Relaxed structures from a DFT study of interstitial O at the threading edge (a-type) dislocation in AlN (P63mc)

They can include metastable forms and reference structures, such as a clean host or a free molecule. Learned potentials proposed many of the starting structures, and made any amorphous part.

The defect in the perfect supercell (Al336N336O, charge +1, net moment 1 μB), relaxed in r2SCAN:
673
Lattice="17.088 -18.8346 0 20.1949 18.8346 0 0 0 9.9566" pbc="T T T"
Al 32.609 -0.928 0.01
Al 31.041 1.785 0.012
Al 29.48 4.484 0.005
Al 34.155 1.749 0.067
Al 32.558 4.495 0.055
N 17.084 -17.06 1.884
N 15.525 -14.358 1.882
N 18.655 -14.352 1.875
N 21.758 -14.355 1.879
N 10.866 -11.665 1.893
N 13.965 -11.66 1.87
N 17.096 -11.658 1.857
N 20.197 -11.664 1.875
N 23.305 -11.664 1.878
N 9.315 -8.974 1.885
N 12.421 -8.972 1.882
N 15.531 -8.972 1.875
N 18.645 -8.969 1.873
N 21.75 -8.973 1.877
N 24.856 -8.974 1.879
N 7.764 -6.285 1.883
N 10.87 -6.283 1.881
N 13.978 -6.282 1.879
N 17.087 -6.281 1.877
N 20.196 -6.28 1.877
N 23.301 -6.283 1.88
N 26.407 -6.284 1.883
N 29.513 -6.285 1.885
N 6.213 -3.595 1.882
N 9.319 -3.594 1.881
N 12.426 -3.592 1.879
N 15.533 -3.592 1.879
N 18.64 -3.591 1.879
N 21.747 -3.591 1.881
N 24.852 -3.593 1.884
N 27.958 -3.594 1.888
N 31.064 -3.596 1.891
N 1.554 -0.908 1.884
N 4.662 -0.905 1.881
N 7.769 -0.904 1.88
N 10.874 -0.903 1.879
N 13.98 -0.901 1.879
N 17.086 -0.901 1.88
N 20.192 -0.901 1.881
N 23.298 -0.901 1.884
N 26.403 -0.903 1.889
N 29.508 -0.904 1.896
N 32.614 -0.904 1.906
N 35.725 -0.894 1.894
N 3.112 1.786 1.879
N 6.219 1.787 1.879
N 9.324 1.788 1.879
N 12.428 1.789 1.879
N 15.533 1.79 1.88
N 18.638 1.79 1.881
N 21.744 1.79 1.884
N 24.849 1.789 1.888
N 27.954 1.787 1.895
N 31.062 1.785 1.909
N 34.166 1.774 1.949
N 7.773 4.479 1.879
N 10.877 4.48 1.879
N 13.981 4.48 1.88
N 17.086 4.481 1.881
N 20.19 4.481 1.883
N 23.294 4.481 1.886
N 26.398 4.48 1.891
N 29.502 4.478 1.902
N 32.6 4.483 1.938
N 9.322 7.17 1.879
N 12.428 7.171 1.881
N 15.533 7.171 1.882
N 18.638 7.172 1.883
N 21.743 7.172 1.884
N 24.848 7.171 1.887
N 27.954 7.17 1.89
N 10.873 9.86 1.882
N 13.98 9.861 1.883
N 17.085 9.862 1.884
N 20.191 9.863 1.884
N 23.297 9.862 1.885
N 26.404 9.86 1.885
N 15.532 12.552 1.887
N 18.638 12.553 1.886
N 21.744 12.553 1.885
N 24.852 12.55 1.884
N 17.084 15.244 1.892
N 20.191 15.245 1.888
N 23.3 15.239 1.884
Al 17.11 -15.257 2.442
Al 15.536 -12.531 2.425
Al 20.21 -15.253 2.468
Al 13.971 -15.244 2.484
Al 18.649 -12.558 2.465
Al 21.754 -12.561 2.466
Al 12.417 -12.545 2.493
Al 10.867 -9.864 2.476
Al 13.977 -9.859 2.467
Al 17.092 -9.858 2.457
Al 20.198 -9.868 2.464
Al 23.303 -9.871 2.467
Al 26.408 -9.873 2.47
Al 9.317 -7.177 2.472
Al 12.424 -7.174 2.47
Al 15.534 -7.173 2.466
Al 18.643 -7.173 2.465
Al 21.748 -7.179 2.468
Al 24.853 -7.182 2.47
Al 27.958 -7.184 2.473
Al 4.662 -4.492 2.472
Al 7.768 -4.49 2.471
Al 10.873 -4.487 2.47
Al 13.98 -4.486 2.468
Al 17.087 -4.486 2.467
Al 20.193 -4.486 2.468
Al 23.297 -4.49 2.471
Al 26.401 -4.494 2.474
Al 29.507 -4.497 2.477
Al 3.114 -1.804 2.472
Al 6.219 -1.802 2.47
Al 9.323 -1.799 2.47
Al 12.428 -1.798 2.469
Al 15.533 -1.797 2.469
Al 18.638 -1.797 2.469
Al 21.743 -1.798 2.471
Al 24.846 -1.801 2.475
Al 27.949 -1.805 2.48
Al 31.053 -1.811 2.485
Al 34.175 -1.805 2.485
Al 1.569 0.884 2.467
Al 4.671 0.888 2.469
Al 7.774 0.89 2.469
Al 10.877 0.891 2.469
Al 13.981 0.892 2.469
Al 17.085 0.893 2.47
Al 20.189 0.892 2.471
Al 23.292 0.891 2.475
Al 26.394 0.889 2.48
Al 29.496 0.885 2.488
Al 32.598 0.877 2.507
Al 35.74 0.885 2.502
Al 6.224 3.581 2.469
Al 9.326 3.582 2.469
Al 12.429 3.582 2.469
Al 15.533 3.583 2.47
Al 18.637 3.583 2.471
Al 21.74 3.583 2.474
Al 24.841 3.583 2.477
Al 27.941 3.582 2.484
Al 31.042 3.581 2.505
Al 7.771 6.273 2.468
Al 10.875 6.272 2.469
Al 13.98 6.272 2.47
Al 17.085 6.273 2.472
Al 20.189 6.274 2.473
Al 23.293 6.275 2.475
Al 26.397 6.276 2.479
Al 29.503 6.279 2.484
Al 12.426 8.962 2.471
Al 15.532 8.962 2.473
Al 18.638 8.963 2.473
Al 21.743 8.964 2.474
Al 24.848 8.966 2.475
Al 27.955 8.967 2.476
Al 13.977 11.651 2.474
Al 17.085 11.652 2.475
Al 20.192 11.653 2.474
Al 23.299 11.655 2.474
Al 26.406 11.655 2.473
Al 15.53 14.339 2.479
Al 18.64 14.342 2.478
Al 21.748 14.344 2.474
Al 20.199 17.033 2.478
N 17.111 -15.265 4.337
N 15.54 -12.501 4.307
N 20.209 -15.258 4.365
N 13.996 -15.24 4.422
N 12.426 -12.56 4.394
N 18.642 -12.562 4.368
N 21.752 -12.563 4.366
N 10.87 -9.871 4.376
N 13.976 -9.86 4.367
N 20.196 -9.869 4.364
N 23.302 -9.871 4.367
N 26.408 -9.872 4.369
N 17.093 -9.849 4.354
N 9.318 -7.181 4.372
N 12.424 -7.176 4.369
N 15.533 -7.172 4.365
N 18.643 -7.17 4.363
N 21.747 -7.179 4.367
N 24.853 -7.181 4.37
N 27.959 -7.182 4.372
N 4.66 -4.492 4.372
N 7.767 -4.492 4.371
N 10.873 -4.489 4.369
N 13.979 -4.487 4.368
N 17.086 -4.485 4.367
N 20.194 -4.485 4.367
N 23.299 -4.489 4.37
N 26.404 -4.491 4.374
N 29.509 -4.493 4.376
N 3.111 -1.804 4.371
N 6.218 -1.803 4.37
N 9.323 -1.801 4.369
N 12.428 -1.799 4.368
N 15.533 -1.797 4.368
N 18.639 -1.797 4.369
N 21.745 -1.797 4.371
N 24.849 -1.8 4.375
N 27.954 -1.802 4.38
N 31.059 -1.803 4.383
N 34.174 -1.796 4.386
N 1.568 0.883 4.362
N 4.671 0.886 4.368
N 7.774 0.889 4.368
N 10.877 0.891 4.368
N 13.981 0.892 4.368
N 17.086 0.893 4.369
N 20.191 0.893 4.371
N 23.295 0.892 4.374
N 26.4 0.89 4.379
N 29.505 0.888 4.39
N 32.612 0.891 4.415
N 35.722 0.901 4.42
N 6.223 3.579 4.367
N 9.326 3.581 4.368
N 12.429 3.582 4.369
N 15.534 3.583 4.37
N 18.638 3.583 4.371
N 21.742 3.583 4.373
N 24.846 3.582 4.376
N 27.949 3.58 4.383
N 31.057 3.578 4.401
N 7.77 6.272 4.368
N 10.875 6.273 4.369
N 13.981 6.274 4.37
N 17.086 6.274 4.371
N 20.191 6.274 4.372
N 23.296 6.274 4.375
N 26.402 6.274 4.378
N 29.51 6.273 4.383
N 12.426 8.964 4.371
N 15.533 8.965 4.372
N 18.639 8.965 4.373
N 21.744 8.965 4.373
N 24.85 8.965 4.374
N 27.958 8.964 4.376
N 13.979 11.655 4.374
N 17.086 11.656 4.375
N 20.192 11.656 4.374
N 23.298 11.656 4.373
N 26.406 11.654 4.373
N 15.531 14.346 4.379
N 18.639 14.347 4.377
N 21.745 14.347 4.375
N 20.19 17.041 4.38
Al 15.59 -14.286 4.815
Al 17.105 -11.632 4.941
Al 34.165 1.789 4.912
Al 17.122 -17.049 4.956
Al 18.665 -14.358 4.964
Al 21.764 -14.356 4.957
Al 10.863 -11.657 4.973
Al 20.204 -11.661 4.956
Al 23.307 -11.664 4.957
Al 13.982 -11.646 4.952
Al 9.314 -8.97 4.964
Al 12.421 -8.963 4.958
Al 15.536 -8.961 4.951
Al 18.651 -8.958 4.951
Al 21.752 -8.972 4.956
Al 24.855 -8.975 4.958
Al 7.765 -6.283 4.961
Al 10.87 -6.279 4.96
Al 13.979 -6.277 4.957
Al 17.089 -6.276 4.955
Al 20.197 -6.276 4.956
Al 23.3 -6.283 4.959
Al 26.405 -6.287 4.961
Al 29.51 -6.29 4.963
Al 6.216 -3.595 4.96
Al 9.321 -3.592 4.959
Al 12.427 -3.59 4.958
Al 15.533 -3.589 4.957
Al 18.64 -3.589 4.957
Al 21.746 -3.59 4.959
Al 24.849 -3.595 4.962
Al 27.953 -3.599 4.966
Al 31.06 -3.606 4.967
Al 1.565 -0.909 4.962
Al 4.669 -0.907 4.959
Al 7.772 -0.904 4.958
Al 10.876 -0.902 4.958
Al 13.981 -0.9 4.958
Al 17.086 -0.9 4.958
Al 20.19 -0.9 4.96
Al 23.294 -0.902 4.963
Al 26.397 -0.905 4.967
Al 29.501 -0.911 4.972
Al 32.611 -0.927 4.97
Al 35.73 -0.912 4.978
Al 3.126 1.784 4.957
Al 6.225 1.787 4.957
Al 9.327 1.788 4.958
Al 12.43 1.789 4.958
Al 15.533 1.79 4.959
Al 18.637 1.79 4.96
Al 21.74 1.79 4.962
Al 24.842 1.789 4.966
Al 27.943 1.787 4.971
Al 31.042 1.787 4.981
Al 7.776 4.479 4.957
Al 10.878 4.479 4.958
Al 13.981 4.48 4.959
Al 17.085 4.48 4.96
Al 20.188 4.481 4.962
Al 23.29 4.481 4.964
Al 26.391 4.482 4.968
Al 29.49 4.485 4.971
Al 32.607 4.487 4.974
Al 9.323 7.169 4.958
Al 12.428 7.169 4.96
Al 15.532 7.169 4.961
Al 18.637 7.17 4.962
Al 21.741 7.171 4.963
Al 24.845 7.173 4.965
Al 27.95 7.175 4.968
Al 10.872 9.857 4.96
Al 13.979 9.858 4.962
Al 17.085 9.859 4.963
Al 20.191 9.86 4.963
Al 23.296 9.862 4.963
Al 26.402 9.862 4.964
Al 15.531 12.545 4.965
Al 18.639 12.548 4.965
Al 24.853 12.55 4.962
Al 21.746 12.55 4.963
Al 17.086 15.233 4.969
Al 20.194 15.239 4.965
Al 23.305 15.237 4.962
N 15.9 -14.029 6.662
N 17.155 -17.1 6.843
N 17.131 -11.588 6.842
N 18.72 -14.375 6.862
N 21.781 -14.356 6.855
N 10.865 -11.67 6.873
N 20.206 -11.662 6.853
N 23.309 -11.663 6.856
N 13.961 -11.646 6.859
N 9.314 -8.975 6.864
N 12.415 -8.965 6.859
N 15.531 -8.963 6.854
N 21.753 -8.971 6.855
N 24.857 -8.973 6.858
N 18.66 -8.947 6.85
N 7.764 -6.285 6.861
N 10.869 -6.281 6.859
N 13.976 -6.279 6.857
N 17.088 -6.277 6.855
N 20.201 -6.273 6.856
N 23.302 -6.282 6.858
N 26.407 -6.285 6.861
N 29.512 -6.289 6.863
N 6.214 -3.597 6.86
N 9.319 -3.594 6.859
N 12.425 -3.592 6.858
N 15.532 -3.59 6.857
N 18.641 -3.589 6.857
N 21.748 -3.589 6.859
N 24.853 -3.592 6.862
N 27.958 -3.596 6.866
N 31.06 -3.61 6.867
N 1.564 -0.924 6.862
N 4.667 -0.911 6.86
N 7.771 -0.905 6.858
N 10.875 -0.903 6.858
N 13.98 -0.901 6.857
N 17.086 -0.9 6.858
N 20.192 -0.9 6.859
N 23.298 -0.9 6.862
N 26.402 -0.903 6.867
N 29.508 -0.908 6.874
N 32.603 -0.946 6.87
N 35.714 -0.881 6.879
O 34.042 1.653 6.878
N 3.135 1.776 6.858
N 6.227 1.785 6.858
N 9.327 1.788 6.857
N 12.43 1.789 6.858
N 15.534 1.79 6.858
N 18.638 1.79 6.86
N 21.743 1.79 6.862
N 24.846 1.79 6.866
N 27.949 1.789 6.872
N 31.056 1.782 6.89
N 7.781 4.479 6.856
N 10.879 4.48 6.857
N 13.982 4.48 6.858
N 17.086 4.481 6.86
N 20.189 4.481 6.861
N 23.291 4.482 6.863
N 26.388 4.482 6.867
N 29.471 4.484 6.871
N 32.545 4.458 6.88
N 9.324 7.17 6.858
N 12.428 7.17 6.859
N 15.533 7.171 6.86
N 18.638 7.172 6.861
N 21.742 7.172 6.862
N 24.846 7.173 6.864
N 27.951 7.173 6.867
N 10.873 9.859 6.86
N 13.98 9.86 6.861
N 17.086 9.861 6.862
N 20.191 9.862 6.863
N 23.296 9.863 6.863
N 26.403 9.861 6.863
N 15.532 12.549 6.865
N 24.852 12.549 6.862
N 18.638 12.552 6.864
N 21.743 12.553 6.863
N 17.086 15.24 6.87
N 20.188 15.246 6.866
N 23.303 15.233 6.861
N 15.326 -15.161 7.202
Al 18.655 -12.566 7.432
Al 21.76 -12.562 7.444
Al 15.567 -12.388 7.45
Al 20.202 -9.866 7.442
Al 23.305 -9.87 7.446
Al 26.409 -9.873 7.448
Al 13.968 -9.839 7.445
Al 17.112 -9.818 7.442
Al 12.422 -7.169 7.448
Al 15.533 -7.166 7.445
Al 18.649 -7.16 7.445
Al 21.749 -7.177 7.446
Al 24.853 -7.182 7.449
Al 7.768 -4.491 7.449
Al 10.873 -4.486 7.448
Al 13.979 -4.484 7.447
Al 17.087 -4.483 7.446
Al 20.195 -4.482 7.447
Al 23.297 -4.49 7.449
Al 6.222 -1.805 7.449
Al 9.325 -1.8 7.448
Al 12.428 -1.797 7.447
Al 15.533 -1.796 7.447
Al 18.638 -1.796 7.448
Al 21.743 -1.797 7.45
Al 1.605 0.86 7.45
Al 4.685 0.881 7.449
Al 7.779 0.888 7.448
Al 10.879 0.891 7.447
Al 13.982 0.892 7.447
Al 17.085 0.893 7.448
Al 20.189 0.893 7.45
Al 6.237 3.58 7.447
Al 9.331 3.581 7.447
Al 12.431 3.582 7.448
Al 15.533 3.583 7.448
Al 18.636 3.583 7.45
Al 7.773 6.273 7.446
Al 10.876 6.272 7.448
Al 13.981 6.272 7.449
Al 17.085 6.273 7.45
Al 12.426 8.961 7.45
Al 17.183 -15.294 7.464
Al 20.249 -15.263 7.451
Al 12.415 -12.555 7.466
Al 10.866 -9.865 7.454
Al 9.317 -7.178 7.451
Al 27.957 -7.186 7.451
Al 4.663 -4.495 7.451
Al 26.401 -4.494 7.453
Al 29.503 -4.504 7.456
Al 3.121 -1.814 7.451
Al 24.845 -1.802 7.453
Al 27.945 -1.808 7.459
Al 31.04 -1.837 7.465
Al 34.174 -1.816 7.469
Al 32.504 0.776 7.494
Al 23.291 0.891 7.453
Al 26.389 0.888 7.458
Al 29.477 0.878 7.47
Al 35.795 0.897 7.467
Al 21.738 3.583 7.452
Al 24.836 3.583 7.456
Al 27.923 3.583 7.463
Al 30.975 3.585 7.478
Al 20.189 6.274 7.451
Al 23.292 6.275 7.453
Al 26.394 6.277 7.456
Al 29.495 6.282 7.462
Al 15.532 8.962 7.451
Al 18.638 8.963 7.452
Al 21.743 8.964 7.452
Al 24.848 8.966 7.453
Al 27.953 8.969 7.455
Al 13.977 11.649 7.453
Al 17.086 11.65 7.454
Al 20.192 11.653 7.453
Al 23.298 11.655 7.452
Al 26.406 11.655 7.452
Al 15.53 14.335 7.457
Al 18.641 14.339 7.457
Al 21.748 14.344 7.452
Al 20.201 17.034 7.456
Al 33.833 3.408 7.623
N 15.522 -12.575 9.329
N 18.645 -12.562 9.334
N 21.752 -12.563 9.345
N 13.976 -9.871 9.344
N 17.086 -9.865 9.341
N 20.195 -9.869 9.342
N 23.302 -9.871 9.346
N 26.408 -9.872 9.348
N 12.425 -7.179 9.348
N 15.532 -7.177 9.344
N 18.641 -7.175 9.344
N 21.747 -7.179 9.345
N 24.853 -7.181 9.348
N 7.767 -4.492 9.349
N 10.873 -4.49 9.348
N 13.98 -4.488 9.346
N 17.086 -4.487 9.345
N 20.193 -4.486 9.347
N 23.298 -4.489 9.349
N 6.217 -1.803 9.349
N 9.323 -1.801 9.347
N 12.428 -1.799 9.347
N 15.533 -1.798 9.347
N 18.639 -1.797 9.347
N 21.744 -1.798 9.349
N 4.669 0.885 9.348
N 7.773 0.888 9.347
N 10.877 0.89 9.347
N 13.981 0.892 9.347
N 17.086 0.892 9.348
N 20.191 0.893 9.349
N 35.706 0.914 9.345
N 6.225 3.579 9.347
N 9.326 3.581 9.347
N 12.43 3.582 9.347
N 15.534 3.583 9.348
N 18.638 3.583 9.349
N 7.77 6.272 9.346
N 10.875 6.273 9.347
N 13.981 6.274 9.348
N 17.086 6.274 9.35
N 12.426 8.964 9.349
N 20.213 -15.259 9.351
N 17.11 -15.25 9.37
N 12.413 -12.574 9.363
N 10.87 -9.872 9.353
N 9.319 -7.181 9.35
N 27.959 -7.182 9.351
N 4.66 -4.491 9.351
N 26.404 -4.491 9.352
N 29.509 -4.493 9.355
N 3.11 -1.803 9.351
N 24.849 -1.8 9.353
N 27.954 -1.802 9.358
N 31.059 -1.805 9.363
N 34.17 -1.796 9.366
N 1.559 0.886 9.351
N 23.295 0.892 9.352
N 26.399 0.889 9.357
N 29.504 0.887 9.366
N 32.609 0.88 9.365
N 21.742 3.583 9.351
N 24.844 3.582 9.355
N 27.943 3.58 9.362
N 31.037 3.578 9.374
N 20.191 6.274 9.351
N 23.295 6.274 9.353
N 26.4 6.273 9.356
N 29.504 6.271 9.362
N 15.533 8.965 9.351
N 18.639 8.965 9.351
N 21.744 8.966 9.352
N 24.85 8.965 9.353
N 27.957 8.964 9.354
N 13.978 11.655 9.352
N 17.086 11.656 9.353
N 20.192 11.657 9.353
N 23.298 11.656 9.352
N 26.406 11.654 9.351
N 15.531 14.346 9.357
N 18.638 14.348 9.356
N 21.744 14.349 9.352
N 20.188 17.044 9.355
N 13.884 -15.299 9.455
Al 17.102 -17.046 9.943
Al 15.522 -14.379 9.919
Al 21.765 -14.355 9.937
Al 18.669 -14.348 9.936
Al 10.858 -11.657 9.949
Al 13.966 -11.66 9.934
Al 17.101 -11.661 9.921
Al 20.202 -11.661 9.929
Al 23.307 -11.664 9.935
Al 9.314 -8.97 9.942
Al 12.422 -8.968 9.94
Al 15.533 -8.967 9.933
Al 18.647 -8.967 9.933
Al 21.75 -8.972 9.934
Al 24.855 -8.975 9.937
Al 7.765 -6.283 9.94
Al 10.871 -6.28 9.938
Al 13.979 -6.278 9.936
Al 17.087 -6.278 9.934
Al 20.196 -6.279 9.935
Al 23.3 -6.283 9.937
Al 26.404 -6.287 9.94
Al 29.51 -6.291 9.943
Al 6.216 -3.595 9.939
Al 9.321 -3.592 9.938
Al 12.427 -3.59 9.936
Al 15.533 -3.589 9.936
Al 18.639 -3.59 9.936
Al 21.745 -3.591 9.938
Al 24.849 -3.595 9.941
Al 27.953 -3.599 9.945
Al 31.06 -3.607 9.95
Al 1.561 -0.909 9.943
Al 4.668 -0.907 9.939
Al 7.772 -0.904 9.937
Al 10.876 -0.902 9.937
Al 13.981 -0.901 9.936
Al 17.086 -0.9 9.937
Al 20.19 -0.901 9.938
Al 23.294 -0.902 9.941
Al 26.397 -0.906 9.946
Al 35.728 -0.904 9.947
Al 3.122 1.785 9.939
Al 6.224 1.786 9.937
Al 9.326 1.788 9.937
Al 12.43 1.789 9.937
Al 15.533 1.79 9.937
Al 18.637 1.79 9.938
Al 21.74 1.789 9.941
Al 24.842 1.788 9.945
Al 7.776 4.479 9.936
Al 10.878 4.479 9.937
Al 13.981 4.48 9.937
Al 17.085 4.48 9.938
Al 20.188 4.481 9.94
Al 23.289 4.481 9.943
Al 26.388 4.482 9.949
Al 9.323 7.169 9.937
Al 12.428 7.169 9.938
Al 15.532 7.169 9.939
Al 18.637 7.17 9.94
Al 21.741 7.172 9.941
Al 24.844 7.173 9.944
Al 27.947 7.175 9.947
Al 10.872 9.857 9.939
Al 13.979 9.858 9.94
Al 17.085 9.859 9.941
Al 20.191 9.86 9.941
Al 23.296 9.862 9.941
Al 26.402 9.863 9.942
Al 15.531 12.546 9.944
Al 18.639 12.548 9.944
Al 21.745 12.551 9.941
Al 24.853 12.55 9.941
Al 20.193 15.241 9.944
Al 23.304 15.237 9.941
Al 29.5 -0.912 9.954
Al 27.942 1.787 9.953
Al 17.085 15.233 9.95
